DFT results

A neutral arsenic monovacancy in Ti₆AuAs₂ (#157) (27-atom cell) was studied in HSE12s+SOC, where its N(E) within ~0.4 eV of E_F equals 0.708 states/eV per atom.
In substituting for Al (next to 4 Al and 12 Fe) in ScFe8Al3 (P3m1) (1 in 9) was studied in DFT (r2SCAN), where its N(E) within ~0.4 eV of E_F equals 0.661 states/eV per atom, its DOS spin polarization near E_F equals -31.99 %, its total spin magnetic moment of the cell equals 55.13 μ_B and its maximum site-projected spin moment equals 2.588 μ_B.
Within OFR2, a substitutional cobalt impurity at the silicon site in Mn5Si3-type Y₅Si₃ (1 in 12) is found to have a N(E) within ~0.4 eV of E_F of 0.689 states/eV per atom.
Within DFT (PBEsol), a neutral N vacancy in CrNiN2 (I-42d) (32-atom cell) (remark: doubtful) is found to have a N(E) within ~0.4 eV of E_F of 0.617 states/eV per atom, a DOS spin polarization near E_F of 20.00 %, a total spin magnetic moment of the cell of 2.106 μ_B and a maximum site-projected spin moment of 0.979 μ_B.